compound	system	functional	remark	initial-state In 1s binding-energy shift (relative to its element's mean in the defect-free film) [eV]	initial-state In 1s binding-energy shift (relative to the same atom without the defect) [eV]
amorphous InGaZnO4 (cooled at 270 K/ps)	In atom (bonded to 5 O; 3.43 Å from the defect) at interstitial H (charge +1; as a hydroxyl; nearest metals In at 2.7 Å, Zn at 2.8 Å, In at 2.8 Å, In at 3.1 Å and In at 3.1 Å)	r²SCAN	not checked against measurements; a learned potential made the glass; includes a lasting rearrangement of the glass; without the cell's charged background, about 0.2 eV higher per unit of positive charge; with the core hole its sign may differ	-0.17	0.24
a-InGaZnO (In:Ga:Zn = 2:1:1)	In atom (bonded to 5 O; 3.30 Å from the defect) at an O vacancy holding two H (charge +2; as one H on metal and a hydroxyl; the missing O was bonded to 3 In and 1 Zn; nearest metals Zn at 1.8 Å, In at 2.1 Å, In at 2.4 Å, In at 2.4 Å and Ga at 3.8 Å)	r²SCAN	not checked against measurements; a learned potential made the glass; without the cell's charged background, about 0.2 eV higher per unit of positive charge; with the core hole its sign may differ	0.25	0.09
non-crystalline In-Ga oxide of metal composition In:Ga = 3:1	In atom (neighbours O at 2.07, 2.14, 2.20, 2.21 and 2.27 Å; H at 1.83 Å; nearest metal In at 3.04 Å; 1.83 Å from the defect) at an O vacancy holding two H (charge 0; as two H on metals; the missing O was bonded to 3 In; nearest metals In at 1.9 Å, In at 2.1 Å, In at 2.1 Å, In at 3.7 Å and In at 3.7 Å)	r²SCAN	not checked against measurements; a learned potential made the glass; with the core hole its sign may differ	-0.24	-0.28
amorphous In-Ga-Zn oxide (In:Ga:Zn = 3:1:1)	In atom (bonded to 6 O; 3.52 Å from the defect) at interstitial H (charge -1; as a hydroxyl; nearest metals In at 2.5 Å, Zn at 2.7 Å, In at 2.7 Å, In at 2.8 Å and Zn at 3.1 Å)	r²SCAN	not checked against measurements; a learned potential made the glass; it may ionize in a larger cell; metals trap two of the electrons, and in HSE06 such forms are almost never as stable as charge +1; without the cell's charged background, about 0.2 eV higher per unit of positive charge; with the core hole its sign may differ	-0.29	-0.01
a-InGaZnO (In:Ga:Zn = 5:1:6)	In atom (bonded to 6 O; 3.09 Å from the defect) at interstitial H (charge +1; as a hydroxyl; nearest metals Zn at 2.5 Å, In at 2.5 Å, Ga at 2.6 Å, Zn at 2.7 Å and Zn at 3.0 Å)	r²SCAN	not checked against measurements; a learned potential made the glass; includes a lasting rearrangement of the glass; without the cell's charged background, about 0.2 eV higher per unit of positive charge; with the core hole its sign may differ	0.46	0.22
non-crystalline In-Zn oxide of metal composition In:Zn = 1:1	In atom (bonded to 6 O; 2.89 Å from the defect) at interstitial H (charge -1; as a hydroxyl; nearest metals In at 2.6 Å, In at 2.6 Å, Zn at 2.7 Å, In at 2.7 Å and In at 2.9 Å)	r²SCAN	not checked against measurements; a learned potential made the glass; it may ionize in a larger cell; metals trap two of the electrons, and in HSE06 such forms are almost never as stable as charge +1; without the cell's charged background, about 0.2 eV higher per unit of positive charge; with the core hole its sign may differ	-0.36	0.08
a-InGaZnO (In:Ga:Zn = 4:2:3)	In atom (neighbours O at 2.08, 2.13, 2.14, 2.16 and 2.18 Å; nearest metal In at 3.24 Å; 2.47 Å from the defect) at an O vacancy (charge +2; the missing O was bonded to 1 In, 1 Ga and 2 Zn; nearest metals Zn at 2.1 Å, In at 2.5 Å, Ga at 2.6 Å, Zn at 2.7 Å and Zn at 3.5 Å)	r²SCAN	not checked against measurements; a learned potential made the glass; includes a lasting rearrangement of the glass; without the cell's charged background, about 0.2 eV higher per unit of positive charge; with the core hole its sign may differ	0.35	0.42
a-InGaZnO (In:Ga:Zn = 3:1:2)	In atom (with a share of the trapped electrons; neighbours O at 2.23, 2.34, 2.36 and 2.60 Å; nearest metal In at 3.09 Å; 1.5 Å from the defect) at an O vacancy holding one H (charge -1; as H on metal; the missing O was bonded to 3 In; nearest metals In at 1.5 Å, In at 2.2 Å, Ga at 2.5 Å, In at 2.7 Å and In at 3.5 Å)	r²SCAN	not checked against measurements; a learned potential made the glass; it may ionize in a larger cell; metals trap two of the electrons, and in HSE06 such forms are almost never as stable as charge +1; includes a lasting rearrangement of the glass; without the cell's charged background, about 0.2 eV higher per unit of positive charge; with the core hole its sign may differ	0.53	0.61
a-InGaZnO (In:Ga:Zn = 2:1:2)	In atom (bonded to 5 O; 2.50 Å from the defect) at interstitial H (charge +1; as a hydroxyl; nearest metals Zn at 2.4 Å, In at 2.5 Å, Ga at 2.5 Å, Ga at 2.5 Å and Zn at 2.6 Å)	r²SCAN	not checked against measurements; a learned potential made the glass; without the cell's charged background, about 0.2 eV higher per unit of positive charge; with the core hole its sign may differ	-0.02	0.19
amorphous In-Ga-Zn oxide (In:Ga:Zn = 10:1:1)	In atom (bonded to 6 O; 3.87 Å from the defect) at interstitial H (charge -1; as a hydroxyl; nearest metals Ga at 2.4 Å, In at 2.4 Å, Zn at 2.6 Å, In at 2.8 Å and In at 3.1 Å)	r²SCAN	not checked against measurements; a learned potential made the glass; metals trap two of the electrons, and in HSE06 such forms are almost never as stable as charge +1; includes a lasting rearrangement of the glass; without the cell's charged background, about 0.2 eV higher per unit of positive charge; with the core hole its sign may differ	-0.03	0.03
amorphous In-Ga oxide (In:Ga = 1:1)	In atom (bonded to 5 O; to 6 O without the defect; 2.33 Å from the defect) at an O vacancy (charge 0; the missing O was bonded to 1 In and 2 Ga; nearest metals Ga at 1.5 Å, Ga at 1.6 Å, In at 2.3 Å, In at 3.5 Å and Ga at 3.6 Å)	r²SCAN	not checked against measurements; a learned potential made the glass; includes a lasting rearrangement of the glass; with the core hole its sign may differ	0.15	0.47
amorphous-phase In₂O₃	In atom (bonded to 5 O; 2.23 Å from the defect) at an O vacancy (charge 0; the missing O was bonded to 4 In; nearest metals In at 1.6 Å, In at 1.8 Å, In at 2.2 Å, In at 2.5 Å and In at 3.6 Å)	r²SCAN	not checked against measurements; a learned potential made the glass; with the core hole its sign may differ	-0.10	0.10